First-principles data

When As2O3 (claudetite, P21/c) is measured, the formation enthalpy is -156.2 kcal/mol (single crystal, 298 K). We ran r2SCAN+rVV10 on As$_{2}$O$_{3}$ in Fdd2, #43 and found that its enthalpy of formation is -1.3 eV per atom.
When ZnBeS$_{2}$ in P4$_{1}$2$_{1}$2, #92 is calculated with DFT-PBE, the mean atomic volume is 18 A^3/atom.
We ran DFT-HSE06 on LaBiAl2O6 in R3 and found that its enthalpy of formation is -2.8 eV per atom.
We ran DFT-PBE on Pt5Ga2 in P4/mmm and found that its calculated density is 16.36 g/cm^3, its energy relative to the most stable decomposition products is 107 meV/atom, its cohesive energy per atom is 5.08 eV per atom and its density of states at the Fermi level is 0.77 per eV per atom.
We ran DFT-r2SCAN on CdCrO4 in Cmcm and found that its magnetization M is 0.0 μ_B/atom.
When Tl$_{2}$PbF$_{6}$ in P$\bar{3}$m1, #164 is calculated with r2SCAN+rVV10, the mean atomic volume is 17 A^3/atom.
When LaLu$_{3}$O$_{6}$ in Pmc2$_{1}$, #26 is calculated with DFT-PBE, the mean atomic volume is 14 A^3/atom.
We ran DFT-HSE06 on LaInTe2 in Amm2 and found that its enthalpy of formation is -1.3 eV per atom.